r²SCAN predicts that Sn₂Zn₃RhLa₃ [P6̄2m] has an E_form of -0.69 eV/atom.